First-principles data

formula & symmetry & method & magnetization M [Bohr magnetons per atom] \\
\hline
Sr7CaNb16O32 & Cm, #8 & r2SCANh & 0.00 \\
BaTa4O6 & P4/mmm, #123 & r2SCAN meta-GGA & 0.00 \\